DFT results

- Pb3CGe2 (I-4m2): r2SCAN+rVV10 formation energy from the elements 0.78 eV/atom
- Ag3 Pt1 (P2/m, no. 10): DFT (PBE) formation energy from the elements 0.04 eV/atom
- Be4 Cd1 S1 Se4 (Imm2, no. 44): PET-OMat-S (machine-learned potential) formation energy from the elements -0.76 eV/atom
- S4 Sn1 Ti1 (I4̄, no. 82): DFT (PBEsol) formation energy from the elements -0.68 eV/atom
- Ga1 In1 O6 Sc2 (P1, no. 1), ordered P1 structure with 50% unlike-atom pairs: SevenNet-0 (machine-learned potential) formation energy from the elements -2.58 eV/atom
- ZnSnGe2O4 (I4mm): r2SCAN+rVV10 (remark: doubtful: it includes the strain energy of another functional's geometry) formation energy from the elements -1.31 eV/atom
- Hf1 La2 N2 Se2 (P6̄m2, no. 187): DFT (PBE) formation energy from the elements -1.28 eV/atom
- As1 Ga1 In2 Sb2 (P3m1, no. 156): DFT (r2SCAN) formation energy from the elements -0.26 eV/atom
- Ag3 Pd1 (Pnnm, no. 58): DFT (PBE) formation energy from the elements -0.04 eV/atom
- Mg2 Pb2 S5 Sn1 (R3m, no. 160): PET-MAD-S 1.6 (machine-learned potential) formation energy from the elements -1.00 eV/atom
- As1 Hg1 Se3 (C2/m, no. 12): PBE+D3(BJ) formation energy from the elements 0.01 eV/atom
- Al1 O6 Sc2 Y1 (R3, no. 146): MACE-MPA-0 (machine-learned potential) formation energy from the elements -3.47 eV/atom
- B12 Ba1 Si1 (P4/mmm, no. 123): SevenNet-l3i5 (machine-learned potential) formation energy from the elements 0.03 eV/atom
- C1 Ge1 O4 (P4/nbm, no. 125): MACE-MPA-0 (machine-learned potential) formation energy from the elements -0.91 eV/atom
- Ge1 Mg2 O4 Sn1 (Cm, no. 8): DFT (PBE) (remark: doubtful: it includes the strain energy of another functional's geometry) formation energy from the elements -1.63 eV/atom
- Co6 Mo1 Nb1 (P4/mmm, no. 123): DFT (r2SCAN) formation energy from the elements 0.08 eV/atom